Calculated properties

formula & space group & system & method & remark & dissolution energy of Pd from bulk Pd (Nb-rich) [eV] & dissolution energy of Pd from bulk Pd (N-rich) [eV] \\
\hline
Nb2N & P-31m & point defect Pd_Nb, element-rich limits at μi = μi(pure element) or where a vacancy formation energy reaches zero, other compounds neglected & optB86b-vdW on r²SCAN geometries & not checked against measurements & 2.32 & 0.75 \\